## Ba8AuIn2 (C2/m)
DFT (r2SCAN) results
E_coh per atom: 2.62 eV per atom
DOS at the Fermi level: 0.64 per eV per atom
band value of the electronic specific heat coefficient: 16.5 mJ/(mol K²)
density: 5.11 g/cm³